DFT results

Within PBEsol, the band of the torsion of NH2 bonded to Hf (mixed with the motion of the slab's own bonds; one mode per cell) at the reacting site after the step O-HfCl3* + NH3 → O-HfCl2(NH2)* + HCl (earlier: HfCl4 binds at O-H and loses Cl as HCl) on α-cristobalite SiO<sub>2</sub>(101) with a single-silanol density of 4.9 nm⁻² (1.6 nm² cell) (remark: not checked against measurements; the product may have lower forms; less sure, as it couples to atoms that were held; rough, from few k-points) is found to have an infrared intensity (per cell, summed over both in-plane directions) of 14 km/mol.
The band of the bend of SiH bonded to Ge and two Si (2 modes per cell) at the reacting site before the step H* + H* → H2(g) (at the two atoms of one dimer (Si-H and Ge-H)) on otherwise clean Si(001)-2×1 (2.4 nm² cell) was studied in PBEsol (remark: not checked against measurements), where its infrared intensity (per cell, field normal to the surface) equals 0.1 km/mol.
The band of the antisymmetric Mo-F stretch of F bonded to Mo (mixed with the skeletal bend at Al bonded to six O; one mode per cell) at the reacting site after the step O-H* + O-MoF5* → (O)2MoF4* + HF (earlier: MoF6 binds at O-H and loses F as HF) on hydroxyl-terminated α-Al<sub>2</sub>O<sub>3</sub>(0001) (15.3 μ-OH/nm²) (1.4 nm² cell) was studied in r2SCAN+rVV10 (remark: not checked against measurements; the product may have lower forms; less sure, as it couples to atoms that were held), where its infrared intensity (per cell, field normal to the surface) equals 0.1 km/mol.
Within r2SCAN+rVV10, the band of the symmetric C-H stretch of CH3 bonded to Si (one mode per cell) at the reacting site after the step N-H* + SiMe2(NMe2)2 → N-SiMe(NMe2)2* + CH4 on β-Si<sub>3</sub>N<sub>4</sub>(0001) with 6.0 NH<sub>2</sub>/nm² and 6.0 NH/nm² (1.5 nm² cell) (remark: not checked against measurements; the product may have lower forms) is found to have an infrared intensity (per cell, field normal to the surface) of 4.8 km/mol.
Within rev-vdW-DF2, the band of the O-H stretch of hydrogen-bonded OH2 bonded to Hf (3 modes per cell) on hydroxylated m-HfO<sub>2</sub>(-111) surface (coverages in nm⁻²: terminal OH 2.3, bridging OH 2.3, H<sub>2</sub>O 2.3) (1.3 nm² cell) (remark: not checked against measurements) is found to have an infrared intensity (per cell, field normal to the surface) of 15 km/mol.